Calculated properties

AlBP<sub>2</sub> (#160), external pressure of 2 GPa | mBEEF | calculated bandgap: 1.0 eV
intermetallic Mn<sub>2</sub>FeGa (#123) | RPA@PBEsol (remark: doubtful: it includes the strain energy of another functional's geometry) | formation energy per atom: -0.1 eV atom⁻¹
ZnAlB4 (P6/mmm) | PBEsol (remark: without LO-TO splitting) | highest phonon wavenumber at q = 0 (without LO–TO splitting): 947 cm^-1
intermetallic Zn<sub>2</sub>Al (#63) | SevenNet-l3i5 (machine-learned potential) (remark: doubtful: it relaxed to a cell whose proportions differ from the given one's by over 8%) | cell volume per atom: 16 Å³/atom
Zr2As (P4/nmm) | HSE06 | cell volume per atom: 20 Å³/atom
barium lead telluride (Ba<sub>4</sub>PbTe<sub>5</sub>) (#139) | DD-RSH-CAM | calculated bandgap: 2.1 eV
Be<sub>2</sub>Sn<sub>2</sub>P<sub>3</sub>As (#5), (001) biaxial strain, ε = +2.4% | r²SCAN | cell volume per atom: 21 Å³/atom
intermetallic TiNbRu<sub>2</sub> (#225) | LDA (remark: without LO-TO splitting) | highest phonon wavenumber at q = 0 (without LO–TO splitting): 218 cm^-1
HgRhF6 (R-3) | vdW-DF-cx | calculated bandgap: 0.0 eV
InVO2 (R-3m) | r²SCAN | lowest zone-centre optic mode frequency (negative when imaginary): 62.19 cm^-1
SrMg2AsP (P3m1), 3 + 3 superlattice | B1WC | calculated bandgap: 2.0 eV
titanium vanadium tantalum sulfide (TiVTaS<sub>6</sub>) (#156) | PBEsol | total magnetic moment per atom: 0.1 μB/atom